r2SCAN gives trigonal YIn2N3 (space group P-3m1, trigonal) a computed direct gap Eg,dir of 1.387 eV.
PBEsol predicts that orthorhombic HfSnO4 (space group Cmmm, orthorhombic) (P = 7.5 GPa) has a unit-cell edge length a of 6.681 Å, a cell length b of 6.737 Å, a c lattice constant of 3.173 Å, a ρ_calc of 8.400 g/cm^3, a ⟨dNN⟩ of 2.045 Å and a shortest Hf nearest-neighbour distance of 2.052 Å.